DFT results

- reaction Ir(EtCp)(chd)* → Ir(chd)* + (EtCp)* on Ir(211), chd: 1,3-cyclohexadiene: rev-vdW-DF2 Ir-C bond length in the transition state (breaking bond) 2.69 Å, magnitude of the TS imaginary frequency with the slab atoms held fixed 142 cm-1, net charge on the adsorbate at the saddle point (Bader partitioning) -0.15 e, ZPE(TS) − ZPE(reactant state) -0.04 eV